First-principles data

According to r2SCAN, Ho3Mg2N4 (space group R-3m) (element: Mg) has an average screening-induced shift of the magnesium 2p3/2 level of 0.98 eV.

According to r2SCAN, Ho2Mg (space group Cmcm) has an average screening-induced shift of the magnesium 2p3/2 level of 0.03 eV.